Crystal, Space group, Method, Result
BaMg9Al2, I4_1/amd, r2SCAN, atomic volume 24.3 Å^3/atom
Eu2O2(CO3), Cmcm, r2SCAN, 5d-projected electron count per Eu site in the occupied bands 1.1; centroid of the occupied Eu 5d PDOS (E_VBM = 0) -3.04 eV; 4f-projected electron count per Eu site in the occupied bands 6.2; centroid of the occupied Eu 4f PDOS (E_VBM = 0) -1.07 eV; 2p-projected electron count per C site in the occupied bands 1.4; centroid of the occupied C 2p PDOS (E_VBM = 0) -6.99 eV
Ag2GeTe3, Cc, r²SCAN+rVV10, K_0 35 GPa
Zr5Si3, I4/mcm, r2SCAN, D(E_F) 0.81 per eV per atom
Na2PuSbTe4, P2/m, HSE06, calculated energy gap 1.21 eV
La5InSn2, I4/mcm, r2SCAN, net magnetic moment μ 0.13 μB/atom
CaZn2Al2, P4/nmm, r2SCAN, free-carrier plasma frequency 6.08 eV; square root of the mean-square Fermi velocity 8.96 ×10⁵ m/s; figure of merit ρ_0λ 12.3 ×10⁻¹⁶ Ω m²; minimum plasma energy ħω_p 5.89 eV; ħω_p (max) 6.18 eV; ρλ product along the best axis 11.7 ×10⁻¹⁶ Ω m²
SrSc2In2, P4/mbm, r2SCAN, net magnetic moment μ 0.16 μB/atom